Task: estimate the PBE0 result for a neutral indium vacancy defect ($\mathrm{Vac_{In}}$) in monoclinic rubidium thallium indium oxide (Rb$_2$TlInO$_4$) in P2/m (32-atom cell).
Answer: calculated E$_{LUMO}$ − E$_{HOMO}$ 0.000 eV, net spin magnetic moment per cell 3 μB and maximum local spin moment 0.282 μB

Q: What does HSE06+D3(BJ) give for a vanadium dopant on a zirconium site in triclinic ZrBr$_2$I$_2$ in P$\bar{1}$ (1 in 6)?
A: The calculated E$_{LUMO}$ − E$_{HOMO}$ is 1.500 eV, the net spin magnetic moment per cell is 1 μB and the maximum local spin moment is 1.221 μB.

Task: estimate the LDA result for a neutral niobium vacancy defect ($\mathrm{Vac_{Nb}}$) in monoclinic strontium pyroniobate in C2/m (33-atom cell).
Answer: calculated E$_{LUMO}$ − E$_{HOMO}$ 0.164 eV

Q: What does r2SCAN give for a neutral lead vacancy defect ($\mathrm{Vac_{Pb}}$) in double perovskite CoPb$_2$TeO$_6$ in C2/m (30-atom cell)?
A: The calculated E$_{LUMO}$ − E$_{HOMO}$ is 0.220 eV.